DFT results

Formula	Symmetry	System	Method	Remark	E_vac − EF [eV]
MoNi2	-	(001) film, about 8 Å thick ({0001} on the underlying hexagonal axes)	LDA	-	5.05
RhAsS	Pmn21	(010) facet, slab thickness = 9.4 Å	HISS	doubtful	4.78
LiVF4	Cmmm	(100) facet, slab thickness = 9.6 Å	PBEsol	-	6.85
Ta3IrRh2	P4/mmm	(101) surface, 5.5 Å film	PBEsol	-	4.26
Ni8Sn2Sb	Immm	(001) surface, 5.5 Å film	PBEsol	-	4.63
Ag9Cu	P4/mmm	(110) facet, slab thickness = 8.1 Å	LDA	-	4.74
FeCo8	I4/mmm	(100) facet, slab thickness = 11.1 Å	HSE06	doubtful: the run may have ended in a false, metastable or unconverged electronic or spin state	4.50
TiTaSn	-	(001) thin film, ~7 Å thick, outermost Sn replaced by Al	PBEsol	-	4.39